First-principles data

compound; space group; theory; remark; result
AlTc on amorphous ZrO2; -; DFT-r2SCAN; "a learned potential made the glass; this method failed a lab check: effective work function on HfO₂"; WF_eff 3.93 eV
Fm-3m GeTe(100) on P4mm PbTiO3(210); -; r2SCAN+rVV10; -; "shortest interatomic distance across the interface 1.87 angstrom; dipole-induced potential shift at the interface 0.854 eV"
I41/amd Mo2N(101) on Pca21 ZrO2(210); -; r2SCAN+rVV10 with HSE06 band edges; this method failed a lab check: a barrier's change between two metals on one substrate; "barrier height ΦBn 1.27 eV; barrier height ΦBp 4.23 eV"
P63/mmc Tc(10-10) on Pnma FeB(001); -; r2SCAN+rVV10; -; "work of separation W_sep 4.63 J m⁻²; shortest interatomic distance across the interface 2.08 angstrom; work function of Tc minus that of FeB -0.0464 eV"
Li₂CeP₂(0001)/vanadium pentoxide (001); -; r2SCAN+rVV10; -; "work of separation W_sep 0.801 J m⁻²; shortest interatomic distance across the interface 1.85 angstrom; dipole-induced potential shift at the interface -3.68 eV"
holmium oxide (100)/4H silicon carbide (112̄0); -; r2SCAN+rVV10; -; "work of separation W_sep 1.53 J m⁻²; shortest interatomic distance across the interface 1.63 angstrom; dipole-induced potential shift at the interface -0.711 eV"
barium fluoride (110)/copper gallium telluride (110) interface; -; r2SCAN+rVV10 with HSE06 band edges; -; "valence band discontinuity ΔEv (positive if higher in BaF₂) -5.23 eV; conduction band discontinuity ΔEc (positive if higher in BaF₂) 2.40 eV"
Al₀.₀₆₂₅Ga₀.₉₃₇₅As₀.₃₇₅P₀.₆₂₅/In₀.₀₆₂₅Al₀.₉₃₇₅As₀.₁₂₅P₀.₈₇₅ interface, strained to GaAs (001); -; HSE06+SOC; -; "conduction band discontinuity ΔEc (positive if higher in In₀.₀₆₂₅Al₀.₉₃₇₅As₀.₁₂₅P₀.₈₇₅) -0.409 eV; valence band discontinuity ΔEv (positive if higher in Al₀.₀₆₂₅Ga₀.₉₃₇₅As₀.₃₇₅P₀.₆₂₅) 0.621 eV; calculated Eg(Al₀.₀₆₂₅Ga₀.₉₃₇₅As₀.₃₇₅P₀.₆₂₅) 1.71 eV; calculated Eg(In₀.₀₆₂₅Al₀.₉₃₇₅As₀.₁₂₅P₀.₈₇₅) 1.92 eV"
Nb₃B₄(001)/titanium(101̄0); -; r2SCAN+rVV10; -; "work of separation W_sep 4.61 J m⁻²; shortest interatomic distance across the interface 2.47 angstrom; work function of Nb₃B₄ minus that of Ti 0.209 eV"
Fd-3m ScNi2(111) on Pbam Ru5Si3(100); -; r2SCAN+rVV10; -; "work of separation W_sep 4.59 J m⁻²; shortest interatomic distance across the interface 2.27 angstrom; work function of ScNi₂ minus that of Ru₅Si₃ -0.908 eV"
Ba3Ir on amorphous Al2O3; -; r2SCAN with HSE06 band edges; "a learned potential made the glass; doubtful"; barrier height ΦBp 5.09 eV
AlTi4N3; P63/mmc; DFT-r2SCAN; -; "energy released upon reaction with solid Ni 0.75 eV per Ni atom; weight gain in the first step of nickel uptake 17.5 %"
copper zinc germanium sulfide (001)/Ca₃Ti₂O₇(100); -; r2SCAN+rVV10; -; "work of separation W_sep 0.911 J m⁻²; shortest interatomic distance across the interface 1.92 angstrom; dipole-induced potential shift at the interface 1.69 eV"
cubic cadmium sulfide (100)/K₂HgO₂(001) interface; -; r2SCAN+rVV10 with HSE06 band edges; -; "valence band discontinuity ΔEv (positive if higher in CdS) -0.942 eV; conduction band discontinuity ΔEc (positive if higher in CdS) -2.12 eV"
copper germanium telluride (010)/Ga₇Te₁₀(011̄2); -; r2SCAN+rVV10; -; "shortest interatomic distance across the interface 2.58 angstrom; dipole-induced potential shift at the interface -0.625 eV"
P4/mmm TiAlN2(001) [rock salt (100)] on I-42m Cu2CdSnS4(001); -; r2SCAN+rVV10; this method failed a lab check: work of separation; work of separation W_sep 1.84 J m⁻²